First-principles data

Ir(Me-amd)(CO)2* → Ir(CH3NC(CH3)NCH2)(CO)2* + H* on Ir(111) with 5.6 CO nm⁻² preadsorbed, 1.61 nm² cell, Me-amd: N,N'-dimethylacetamidinate
functional: harmonic transition-state theory on optB88-vdW//rev-vdW-DF2
remark: the same calculation in rev-vdW-DF2 missed its lab check on clean surfaces' barriers; any barrier to entering the layer is left out; may be too fast, as any rise to the separated fragments isn't counted
log10 of the unblocked reaction probability per gas-surface encounter at 300 °C (no blocking by the layer): 0.0

H loss from adsorbed H2O to give OH* and H* on Rh(211) after preadsorption of 1.7 C5H5 per nm², 1.78 nm² cell
functional: harmonic transition-state theory on rev-vdW-DF2
remark: this method missed its lab check on clean surfaces' barriers; the search may have missed a lower arrangement of the layer; any barrier to entering the layer is left out
log10 of the unblocked reaction probability per gas-surface encounter at 300 °C (no blocking by the layer): -2.4

conversion of adsorbed NH3 to adsorbed NH2 plus adsorbed hydrogen on Ru(0001) covered beforehand by 1.3 hfac per nm², 1.59 nm² cell, hfac: hexafluoroacetylacetonate
functional: harmonic transition-state theory on r2SCAN+rVV10//rev-vdW-DF2
remark: the same calculation in rev-vdW-DF2 missed its lab check on clean surfaces' barriers; any barrier to entering the layer is left out
log10 of the unblocked reaction probability per gas-surface encounter at 300 °C (no blocking by the layer): -0.9

reaction MoO2(acac)2* → MoO2(acac)* + acac* on Mo(110) precovered with 24.0 B per nm², 1.75 nm² cell, acac: acetylacetonate
functional: harmonic transition-state theory on RPBE//rev-vdW-DF2
remark: the search may have missed a lower arrangement of the layer; the saddle is mainly another motion than the bond's breaking; may be too fast, as any rise to the separated fragments isn't counted
log10 of the reactive sticking coefficient at 300 °C: -9.7